Crystal & Case & Functional & Energy of mixing from HfSn3S8 and HfSn3Te8 as such sheets [meV/atom] \\
\hline
HfSn3Te2S6 & sheet & PET-MAD-S 1.6 (machine-learned potential) & 6.213 \\